Calculated properties

r2SCAN+rVV10 gives a surface O atom (bonded to 3 Hf, and to Hf of the adsorbate; 1.0 Å below the adsorbate-free surface's top heavy atom) beside the adsorbed product of the step O-H* + O-Hf(OMe)3* → (O)2Hf(OMe)2* + MeOH (earlier: Hf(OMe)4 monomer binds at O-H and loses OMe as MeOH) on hydroxylated monoclinic HfO2(-111) surface (2.3 terminal OH/nm², 2.3 bridging OH/nm²) (at a coverage of 0.76/nm²) (remark: the product may have lower forms) a shortest bond length O-Hf of 2.09 Å, a longest bond length O-Hf of 2.41 Å and a bond length O-Hf (to the adsorbate) of 2.24 Å.